TASK predicts that interstitial C near the interface of SiO2 on 4H-SiC(11-20) (0.9 Å into the amorphous SiO2 from interface 1, bonded to 1 C + 1 O at charge +2, bonded to 1 O at charge -2) (remark: one site in one model; includes a wider rearrangement of the stack; the defect moves or rebonds away from this site; not converged with the cell's size; its depth differs with its charge; the same calculation in HSE06 missed its lab check) has a 0/-2 CTL referenced to the 4H-SiC VBM of 2.53 eV. HISS gives an O-vacancy defect near the Al2O3–4H-SiC(0001) interface (5.4 Å into the amorphous Al2O3 from interface 1, the Si face, (0001), of 4H-SiC against Al2O3, at a site bonded to 3 Al) (remark: one site in one model; a metastable level in HSE06; includes a wider rearrangement of the stack; a lower structure may be missing; the same calculation in HSE06 missed its lab check) a +2/+1 CTL referenced to the 4H-SiC VBM of 1.34 eV.